Compound & Case & Method & Remark & Oxygen 1s chemical shift excluding final-state screening, referred to the average photoemission line inside the amorphous InGaZn$_{4}$O$_{7}$ film without the defect [eV] & Final-state term in ΔE$_{B}$(O 1s), taking the interior mean of the defect-free amorphous InGaZn$_{4}$O$_{7}$ as zero [eV] \\
\hline
a-Al$_{2}$O$_{3}$-coated a-InGaZn$_{4}$O$_{7}$ & O atom (bonded to 1 H at 0.97 Å, 3 Zn at 2.07 to 2.27 Å and 1 In at 2.39 Å; bonded to the added H; 7.0 Å into the amorphous InGaZn4O7 from the interface) at N on O's site with added H (charge +5; spin moment 1 μB; 6.7 Å into the amorphous InGaZn4O7 from the interface) in a stack & PBEsol ΔSCF on HSE06 geometries & atoms' shifts narrowly missed their lab check; one small model of the interface; includes a wider rearrangement of the stack; an unsure alignment; atoms move off their sites & 1.23 & 0.63 \\